{"formula": "a-In-Ga-O (cation ratio In:Ga = 1:1)", "case": "In atom (bonded to 5 O at 2.07 to 2.21 Å), quenched structure 5, no defects", "xc": "r2SCAN meta-GGA", "remark": "such values missed their lab check, which had only other elements; a learned potential made the glass", "¹¹⁵In C_Q [MHz]": 294, "asymmetry parameter η of the electric field gradient tensor": 0.33}